Computed values

a-InGaZnO (In:Ga:Zn = 2:3:1), O atom (neighbours Ga at 1.85 Å (which has 4 O), Ga at 1.91 Å (4 O), In at 2.29 Å (5 O); 1.82 Å from the defect) at an O vacancy (charge +2; the missing O was bonded to 1 In, 2 Ga and 1 Zn; nearest metals Ga at 1.9 Å, Ga at 2.2 Å, Zn at 2.3 Å, In at 2.7 Å and Ga at 3.0 Å); HSE06 on r2SCAN geometries (remark: such values missed their lab check; a learned potential made the glass); quadrupole coupling C_Q of ¹⁷O: 5.13 MHz; field-gradient asymmetry η: 0.06
initially bare MgO(100), after replacing 5.7 O per nm² by 2 Br each, reaction O(surface) + 2 HBr(g) → 2 Br(surface) + H2O(g), 1.41 nm² cell; RPBE//r2SCAN+rVV10 (remark: not checked against measurements; a rebuilt layer, which a real surface needn't reach); mean reaction energy (from zero up to this coverage): -0.40 eV; mean reaction energy (from 2.8 per nm² up to this coverage): -0.27 eV
hydrogenated a-Si containing 10 atomic percent hydrogen (represented by H₁₂Si₁₀₈), reaction Si-Si + H2 → Si-H + H-Si of one molecule with one Si-Si bond, at one 2.37 Å bond picked for a low transition state, with the attacked Si bonded to 4 Si, and the leaving Si to 4 Si at angles of 84°, 121° and 131° to the bond; r2SCAN+rVV10 (remark: this method missed its lab check on reaction energies; a learned potential made the glass; some cells of the glass have a lower form); free energy of reaction (each gas at 1 bar, 25 °C): 0.69 eV; free energy of reaction (each gas at 1 bar, 400 °C): 1.18 eV; free energy of reaction (each gas at 1 bar, 900 °C): 1.82 eV
amorphous In-Zn oxide (In:Zn = 1:1), O atom (bonded to 1 In and 4 Zn; 3.81 Å from the defect) at an O vacancy holding two H (charge +2; as one H on metal and a hydroxyl; the missing O was bonded to 3 In and 1 Zn; nearest metals Zn at 1.9 Å, In at 2.2 Å, In at 2.2 Å, In at 2.7 Å and Zn at 3.3 Å); r2SCAN meta-GGA (remark: such values missed their lab check; a learned potential made the glass; the structure isn't a minimum in HSE06); quadrupole coupling C_Q of ¹⁷O: 2.06 MHz; field-gradient asymmetry η: 0.35